Simulation summary

Compound	Space group	Theory	Remark	Result
Mg₄CdTe₅	R3m	PET-MAD-S 1.6 (machine-learned potential)	-	G_VRH 12.14 GPa; modulus of elasticity (Hill average) 32.73 GPa; stiffness matrix element C11 55.61 GPa; stiffness matrix element C12 27.78 GPa; stiffness matrix element C13 24.02 GPa; stiffness matrix element C33 59.83 GPa
SrPb₅Te₆	P3̄1m	SevenNet-l3i5 (machine-learned potential)	-	G_VRH 16.85 GPa; modulus of elasticity (Hill average) 43.53 GPa; highest Γ-point phonon frequency of the simulation cell 111.6 cm^-1; SrTe–PbTe mixing energy (P63/mmc endmembers as reference) 2.618 meV atom⁻¹; polycrystalline Poisson's ratio ν (Hill average) 0.291; vL (polycrystal) 2.809 km s⁻¹
Fe₂Rh₃Au₃Al₄	I4/mmm	MACE-MPA-0 (machine-learned potential)	doubtful: it relaxed to a cell whose proportions differ from the given one's by over 8%	G_VRH 49.48 GPa; modulus of elasticity (Hill average) 134.9 GPa; highest Γ-point phonon frequency of the simulation cell 302.7 cm^-1; polycrystalline Poisson's ratio ν (Hill average) 0.363; vL (polycrystal) 4.650 km s⁻¹; polycrystalline transverse sound velocity 2.157 km s⁻¹
PdRh₃Ni₄As₂P₂	I4mm	PET-OMat-S (machine-learned potential)	-	G_VRH 58.25 GPa; modulus of elasticity (Hill average) 158.9 GPa; highest Γ-point phonon frequency of the simulation cell 424.5 cm^-1; Rh₂Ni₂AsP–Pd₂Ni₂AsP mixing energy (P4mm endmembers as reference) -1.294 meV atom⁻¹; polycrystalline Poisson's ratio ν (Hill average) 0.364; vL (polycrystal) 5.431 km s⁻¹
Pb₃Zn₂S₂Te₃	Cm	PET-OMat-S (machine-learned potential)	-	G_VRH 8.29 GPa; modulus of elasticity (Hill average) 21.57 GPa; polycrystalline Poisson's ratio ν (Hill average) 0.301; vL (polycrystal) 2.181 km s⁻¹; polycrystalline transverse sound velocity 1.163 km s⁻¹; Debye temperature (elastic) 121.2 K
PbAt₂	Cmc2₁	rVV10	-	G_VRH 7.12 GPa; modulus of elasticity (Hill average) 18.78 GPa; polycrystalline Poisson's ratio ν (Hill average) 0.319
In₂GaAl₃N₆	Pm	GGA-PBEsol	-	G_VRH 88.36 GPa; modulus of elasticity (Hill average) 226.7 GPa; polycrystalline Poisson's ratio ν (Hill average) 0.283; HV (empirical estimate) 13.34 GPa
ZrTi₂Nb₂N₅	I4mm	PET-OMAD-S (machine-learned potential)	-	G_VRH 141.4 GPa; modulus of elasticity (Hill average) 361.4 GPa; stiffness matrix element C11 459.4 GPa; stiffness matrix element C12 245.3 GPa; stiffness matrix element C13 131.4 GPa; stiffness matrix element C33 508.4 GPa
BaZnSe2	P42/m	MACE-MPA-0 (machine-learned potential)	-	G_VRH 11.32 GPa; modulus of elasticity (Hill average) 29.38 GPa; stiffness matrix element C11 38.01 GPa; stiffness matrix element C12 13.19 GPa; stiffness matrix element C13 18.69 GPa; stiffness matrix element C33 42.15 GPa
Y₂ZrAs₃	I4/mmm	PET-OMat-S (machine-learned potential)	-	G_VRH 52.27 GPa; modulus of elasticity (Hill average) 130.5 GPa; stiffness matrix element C11 150.7 GPa; stiffness matrix element C12 82.98 GPa; stiffness matrix element C13 23.67 GPa; stiffness matrix element C33 216.0 GPa
Mg₂Cd₂Zn₄Te₃Se₅	Pm	PET-OMat-S+D3(BJ) (machine-learned potential)	-	G_VRH 17.76 GPa; modulus of elasticity (Hill average) 47.52 GPa; highest Γ-point phonon frequency of the simulation cell 309.1 cm^-1; MgCdZn₂Te₄–MgCdZn₂Se₄ mixing energy (R3m endmembers as reference) 30.32 meV atom⁻¹; polycrystalline Poisson's ratio ν (Hill average) 0.338; vL (polycrystal) 3.801 km s⁻¹
Nb₂CSb	R3̄m	PET-MAD-S 1.6 (machine-learned potential)	-	G_VRH 62.52 GPa; modulus of elasticity (Hill average) 166.6 GPa; stiffness matrix element C11 220.0 GPa; stiffness matrix element C12 115.4 GPa; stiffness matrix element C13 137.4 GPa; stiffness matrix element C33 293.2 GPa
cubic perovskite SrFeO₃	Pm3̄m	PET-OMat-S (machine-learned potential)	-	G_VRH 84.80 GPa; modulus of elasticity (Hill average) 208.3 GPa; stiffness matrix element C11 235.4 GPa; stiffness matrix element C12 73.92 GPa; stiffness matrix element C44 87.63 GPa; polycrystalline Poisson's ratio ν (Hill average) 0.228
Sn₂Zr₃Se₈	C2/m	PET-OMAD-S (machine-learned potential)	-	G_VRH 16.46 GPa; modulus of elasticity (Hill average) 43.78 GPa; polycrystalline Poisson's ratio ν (Hill average) 0.330; vL (polycrystal) 3.458 km s⁻¹; polycrystalline transverse sound velocity 1.743 km s⁻¹; Debye temperature (elastic) 194.1 K
HgZnSeTe	Pmn2₁	Stillinger-Weber (force field)	-	G_VRH 21.30 GPa; modulus of elasticity (Hill average) 56.88 GPa; polycrystalline Poisson's ratio ν (Hill average) 0.335; vL (polycrystal) 3.488 km s⁻¹; polycrystalline transverse sound velocity 1.737 km s⁻¹; Debye temperature (elastic) 191.6 K
RuRh₅Al₆	Immm	PET-OMat-S (machine-learned potential)	-	G_VRH 112.6 GPa; modulus of elasticity (Hill average) 282.8 GPa; polycrystalline Poisson's ratio ν (Hill average) 0.256; vL (polycrystal) 6.553 km s⁻¹; polycrystalline transverse sound velocity 3.755 km s⁻¹; Debye temperature (elastic) 522.0 K